Within GGA-PBEsol, Bi2CoTi4 [C2/c] (remark: doubtful: it relaxed to a cell whose proportions differ from the given one's by over 8%) is found to have an average DOS within approximately ±0.4 eV of the Fermi level of 0.977 states/eV per atom.
Within HSE, In6P5As [C2] is found to have a lattice constant a of 13.27 angstrom, a unit cell dimension b of 5.932 angstrom, a lattice parameter c of 8.397 angstrom, a calculated density of 4.865 g/cm3, a mean nearest-neighbour distance of 2.561 angstrom and an interaxial angle β in the conventional cell of 108.4 deg.
Zn substituting for Ga in Sc4PdAu2Ga [R-3m] (1 in 4) was studied in LDA, where its average DOS within approximately ±0.4 eV of the Fermi level equals 0.786 states/eV per atom.
Within TM, Sn substituting for Cd in CdCN2 [R-3m] (1 in 8) is found to have a calculated largest spacing between adjacent energy levels near the Fermi level of 1.770 eV and a calculated energy gap between occupied and unoccupied states of 1.770 eV.